Computed values

formula & system & theory & remark & result \\
\hline
amorphous SiO$_{2}$ surface bearing 4.1 OH groups per nm² & reaction O-[C4H12NSi]* + Hf(NO3)4 → O-Hf(NO3)3* + [C4H12NSi]NO3 at a full inhibitor layer of bis(dimethylamino)dimethylsilane (bound by SiMe2(NMe2)2 + H* → SiC4H12N* + C2H7N; 2.1 per nm²), 1.45 nm² supercell & r2SCAN+rVV10 & one patch of a glass that a learned potential made; the slab has a lower form & reacting Si-O distance at the transition state (shorter of two) 2.09 Å; reacting Si-O distance at the transition state (longer of two) 2.12 Å; reacting Hf-O distance at the transition state (shortest of 3) 2.26 Å; reacting Hf-O distance at the transition state (longest of 3) 2.30 Å \\
gas-phase dissociative electron attachment e⁻ + AsH2(OiPr) → AsH2 + OiPr⁻ & - & PBE0-D3(BJ)//ωB97X-D3(BJ) & not checked against measurements & thermochemical threshold energy at 0 K 1.09 eV \\